Computed values

formula	method	remark	result
O vacancy occupied by two H in amorphous In-Ga-Zn oxide with In:Ga:Zn = 2:3:1	HSE	a learned potential made the glass; not checked against measurements	standard deviation over sites of the reaction energy per H of filling the vacancy from H2 gas (charge 0 when empty and 0 when filled, Fermi level at the conduction band minimum) 0.18 eV; standard deviation over sites of the reaction energy per H of filling the vacancy from H2 gas (charge +2 when empty and 0 when filled, Fermi level at the conduction band minimum) 0.43 eV
an O vacancy holding two H in amorphous In-Ga oxide (In:Ga = 1:5)	HSE06 (relaxed in HSE06)	a learned potential made the glass; not checked against measurements	standard deviation over sites of the reaction energy per H of filling the vacancy from H2 gas (charge 0 when empty and 0 when filled, Fermi level at the conduction band minimum) 0.09 eV; standard deviation over sites of the reaction energy per H of filling the vacancy from H2 gas (charge +2 when empty and 0 when filled, Fermi level at the conduction band minimum) 0.42 eV
V_OH defect (one H inside an O vacancy) in a-In-Ga-Zn-O with In:Ga:Zn = 3:1:2	r²SCAN	a learned potential made the glass; not checked against measurements	standard deviation over sites of the reaction energy per H of filling the vacancy from H2 gas (charge 0 when empty and +1 when filled, Fermi level at the conduction band minimum) 0.46 eV; standard deviation over sites of the reaction energy per H of filling the vacancy from H2 gas (charge +2 when empty and +1 when filled, Fermi level at the conduction band minimum) 0.41 eV
an O vacancy holding two H in amorphous In-Ga-Zn oxide (In:Ga:Zn = 1:1:2)	HSE	a learned potential made the glass; not checked against measurements	standard deviation over sites of the reaction energy per H of filling the vacancy from H2 gas (charge 0 when empty and 0 when filled, Fermi level at the conduction band minimum) 0.18 eV; standard deviation over sites of the reaction energy per H of filling the vacancy from H2 gas (charge +2 when empty and 0 when filled, Fermi level at the conduction band minimum) 0.25 eV
H_O in a-GaZnO (Ga:Zn = 1:2)	HSE	a learned potential made the glass; not checked against measurements	standard deviation over sites of the reaction energy per H of filling the vacancy from H2 gas (charge 0 when empty and +1 when filled, Fermi level at the conduction band minimum) 0.27 eV; standard deviation over sites of the reaction energy per H of filling the vacancy from H2 gas (charge +2 when empty and +1 when filled, Fermi level at the conduction band minimum) 0.38 eV
an O vacancy holding one H in amorphous Ga-Zn oxide (Ga:Zn = 2:1)	HSE06 (relaxed in HSE06)	a learned potential made the glass; not checked against measurements	standard deviation over sites of the reaction energy per H of filling the vacancy from H2 gas (charge 0 when empty and +1 when filled, Fermi level at the conduction band minimum) 0.36 eV; standard deviation over sites of the reaction energy per H of filling the vacancy from H2 gas (charge +2 when empty and +1 when filled, Fermi level at the conduction band minimum) 0.50 eV